Simulation summary

We ran r2SCAN+rVV10 on the band of the Si-O stretch of OH bonded to Si (the lower in wavenumber of 2 such; 2 modes per cell) at the reacting site after the step O-H* + SiMe3(OMe) → O-SiMe2(OMe)* + CH4 on amorphous SiO₂ surface model (OH coverage = 4.1 nm⁻²) (1.5 nm² surface cell) (remark: such values missed their lab check in r2SCAN+rVV10; one small patch, and a learned potential made the glass; the product may have lower forms) and found that its min. harmonic freq. in the band is 933 1/cm, its ν̃_harm of the band's highest-wavenumber component is 964 1/cm, its harmonic frequency ω seen with the IR field perpendicular to the surface plane is 963 1/cm and its harmonic frequency for in-plane polarization is 956 1/cm.
We ran r2SCAN+rVV10 on the band of the Ta-N stretch of N bonded to two C and Ta (2 modes per cell) at the reacting site after the step Ta(NMe2)5 → Ta(NMe2)4* + NMe2* on bare Ru(0001) (1.0 nm² cell) (remark: such values missed their lab check in r2SCAN+rVV10; the product may have lower forms) and found that its min. harmonic freq. in the band is 308 1/cm and its ν̃_harm of the band's highest-wavenumber component is 316 1/cm.
When the band of the Si-O stretch of OH bonded to Si (4 modes per cell) at the reacting site after the step O-H* + SiMe3(NMe2) → O-SiMe3* + HNMe2 on silicon (111) surface terminated with one OH group per outermost atom (1.2 nm² surface cell) is calculated with r2SCAN+rVV10 (remark: an idealized termination; the product may have lower forms), the min. harmonic freq. in the band is 783 1/cm and the ν̃_harm of the band's highest-wavenumber component is 822 1/cm.